rev-vdW-DF2 run on CH3C(CH2)(CH3)NH2 adsorbed on Ru(0001) (remark: this method missed its lab check) finished: ΔE_form with CH4, NH3 and H2 gases as the energy reference = 1.47 eV
r²SCAN run on O interstitial near the amorphous Al2O3/amorphous InGa3Zn2O8 interface, 0.9 Å into the amorphous InGa3Zn2O8 from interface 2, bonded to 1 Al + 1 In + 1 O at charge +2, bonded to 1 Ga + 1 In + 1 Zn at charge -2, Fermi level at the VBM of amorphous InGa3Zn2O8, against O2 molecules (remark: one site in one model; includes a wider rearrangement of the stack; the defect moves or rebonds away from this site; not converged with the cell's size; its depth differs with its charge; not checked against measurements) finished: formation energy of the defect with charge q = -1 = 1.58 eV, formation energy of the defect with charge q = -2 = 2.03 eV
r2SCAN+rVV10//rev-vdW-DF2 run on MoCl adsorbed on B-precovered Mo(110) with 23.2 B atoms per nm², 1.12 nm² cell (remark: the same calculation in rev-vdW-DF2 missed its lab check on clean surfaces) finished: formation energy with Mo(s), HCl(g) and H2(g) as reference states = -3.23 eV, change in E_ads with respect to the pristine surface (positive = less strongly bound) = -2.42 eV
rev-vdW-DF2 run on Ir(EtCp) adsorbed on Al/Ir-terminated IrAl(110) (remark: this method missed its lab check) finished: formation energy with Ir(s), CH4(g) and H2(g) as reference states = 6.31 eV